DFT results

PBE+D3(BJ) run on tetradymite-type Sb2SeTe2, 2D sheet, number of layers: 1 finished: ionisation energy = 4.87 eV
vdW-DF-cx run on ordered CdTe0.75Se0.25 [P-43m] finished: V/N = 32.6 A^3/atom